First-principles data

| formula | symmetry | functional | remark | E_form [eV per atom] | observed |
|---|---|---|---|---|---|
| Nb5Pt3 | Cmmm | PET-MAD-S 1.6 (machine-learned potential) | doubtful: it relaxed to a cell whose proportions differ from the given one's by over 8% | -0.48 | - |
| Zn6S2Te3Se | P1 | HSE06 | - | -0.73 | - |
| AuInSe₂ | R3m | r2SCAN | - | -0.20 | - |
| FeC₂N₂SeS | Cm | optB86b-vdW | not the ground state; doubtful: it includes the strain energy of another functional's geometry | 0.23 | - |
| BaAl2Ga2 | I4/mmm | LDA | - | -0.42 | - |
| HfZrCS | P-6m2 | HSE06 | - | -1.52 | - |
| Ti₂RuRh | Fm-3m | r2SCAN | - | -0.80 | - |
| YPd₄Ag | F-43m | PBEsol | - | -0.54 | - |
| MgTiRuIr | F-43m | LDA+SOC | doubtful: it includes the strain energy of another functional's geometry | -0.53 | - |
| Nb₄MoAl | P4/mmm | OFR2 | - | -0.13 | - |
| La₂AlSi₂ | Immm | r2SCAN+SOC | - | -0.69 | - |
| tetragonal silicon disulfide | I-42d | HSE06 | doubtful: it includes the strain energy of another functional's geometry | -0.70 | SiS2 (Ibam): formation enthalpy = -250.6 kJ/mol (298 K) |